Calculated properties

[TASK] CrFCl₂ (Immm, No. 71): magnetic moment = 0.75 Bohr magnetons per atom
[MS2] rutile VO₂ (P4₂/mnm, No. 136), under +2.25% shear between [110] and [001]: magnetic moment = 0.33 Bohr magnetons per atom
[r²SCAN] CrIr₂Ni₉ (P4/mmm, No. 123): magnetic moment = 0.95 Bohr magnetons per atom
[PBEsol] MgMn₃SSe₃ (P3m1, No. 156): magnetic moment = 1.87 Bohr magnetons per atom
[N12] MnO (Cm, No. 8): magnetic moment = 0.00 Bohr magnetons per atom
[HISS] C₈H₅NiS₅ (P2₁, No. 4), under 3 GPa pressure: magnetic moment = 0.05 Bohr magnetons per atom
[HSE06] TaCr₄Al₃ (P4/mmm, No. 123): magnetic moment = 1.24 Bohr magnetons per atom
[mBEEF] Zr₈FeCoZn₂ (I4/mmm, No. 139): magnetic moment = 0.15 Bohr magnetons per atom
[PBEsol] Li₇Mn₅O₁₂ (P2/m, No. 10): magnetic moment = 0.50 Bohr magnetons per atom
[PBEsol] Cs₂Rh₂NiS₄ (Fmmm, No. 69): magnetic moment = 0.06 Bohr magnetons per atom
[HSE06] IrTl₂SbO₈ (Cmmm, No. 65): magnetic moment = 0.17 Bohr magnetons per atom
[r²SCAN+SOC] NpTe₂ (P4/nmm, No. 129): magnetic moment = 1.28 Bohr magnetons per atom